{"compound": "AcNiZn", "space_group": "P-6m2", "method": "r²SCAN", "C_abs/V of a small sphere in water (400–700 nm) [μm²/μm³]": 15, "C_abs/V of a small sphere in water (700–1350 nm) [μm²/μm³]": 4.2}
{"compound": "Sn7Te10", "space_group": "R-3m", "method": "r²SCAN+rVV10", "C_abs/V of a small sphere in water (400–700 nm) [μm²/μm³]": 10, "C_abs/V of a small sphere in water (700–1350 nm) [μm²/μm³]": 7.2}
{"compound": "Heusler GdAg2In", "method": "r²SCAN", "C_abs/V of a small sphere in water (400–700 nm) [μm²/μm³]": 19, "C_abs/V of a small sphere in water (700–1350 nm) [μm²/μm³]": 5.6}
{"compound": "RbPaPo3", "space_group": "P63/mmc", "method": "r²SCAN+rVV10", "C_abs/V of a small sphere in water (400–700 nm) [μm²/μm³]": 14, "C_abs/V of a small sphere in water (700–1350 nm) [μm²/μm³]": 4.1}
{"compound": "ScZrCSe", "space_group": "P-6m2", "method": "r²SCAN", "C_abs/V of a small sphere in water (400–700 nm) [μm²/μm³]": 14, "C_abs/V of a small sphere in water (700–1350 nm) [μm²/μm³]": 4.7}
{"compound": "Y3CuS2", "space_group": "Immm", "method": "r²SCAN", "C_abs/V of a small sphere in water (400–700 nm) [μm²/μm³]": 23, "C_abs/V of a small sphere in water (700–1350 nm) [μm²/μm³]": 10}
{"compound": "NbAgZn6", "space_group": "P4/mmm", "method": "r²SCAN", "C_abs/V of a small sphere in water (400–700 nm) [μm²/μm³]": 12, "C_abs/V of a small sphere in water (700–1350 nm) [μm²/μm³]": 5.8}
{"compound": "Fe6RhPd", "space_group": "Cmmm", "method": "r²SCAN", "C_abs/V of a small sphere in water (400–700 nm) [μm²/μm³]": 15, "C_abs/V of a small sphere in water (700–1350 nm) [μm²/μm³]": 4.8}
{"compound": "V4GaAl4", "space_group": "I4/mmm", "method": "r²SCAN", "C_abs/V of a small sphere in water (400–700 nm) [μm²/μm³]": 9.8, "C_abs/V of a small sphere in water (700–1350 nm) [μm²/μm³]": 3.8}
{"compound": "Zr7Pd3", "space_group": "P63mc", "method": "r²SCAN", "C_abs/V of a small sphere in water (400–700 nm) [μm²/μm³]": 15, "C_abs/V of a small sphere in water (700–1350 nm) [μm²/μm³]": 4.2}
{"compound": "Sc8RhPt2", "space_group": "C2/m", "method": "r²SCAN", "C_abs/V of a small sphere in water (400–700 nm) [μm²/μm³]": 18, "C_abs/V of a small sphere in water (700–1350 nm) [μm²/μm³]": 5.6}
{"compound": "Sr4Pt3Ge", "space_group": "Pmm2", "method": "r²SCAN", "C_abs/V of a small sphere in water (400–700 nm) [μm²/μm³]": 18, "C_abs/V of a small sphere in water (700–1350 nm) [μm²/μm³]": 7.0}
{"compound": "Y4Sb3Te", "space_group": "Pmmm", "method": "r²SCAN+rVV10", "C_abs/V of a small sphere in water (400–700 nm) [μm²/μm³]": 11, "C_abs/V of a small sphere in water (700–1350 nm) [μm²/μm³]": 6.1}
{"compound": "V2Rh3Ir3", "space_group": "Pmmm", "method": "r²SCAN", "C_abs/V of a small sphere in water (400–700 nm) [μm²/μm³]": 5.5, "C_abs/V of a small sphere in water (700–1350 nm) [μm²/μm³]": 2.0}
{"compound": "Sc8N5", "space_group": "R-3m", "method": "r²SCAN", "C_abs/V of a small sphere in water (400–700 nm) [μm²/μm³]": 26, "C_abs/V of a small sphere in water (700–1350 nm) [μm²/μm³]": 9.8}
{"compound": "CaLa2Ag6", "space_group": "P6/mmm", "method": "r²SCAN", "C_abs/V of a small sphere in water (400–700 nm) [μm²/μm³]": 36, "C_abs/V of a small sphere in water (700–1350 nm) [μm²/μm³]": 4.6}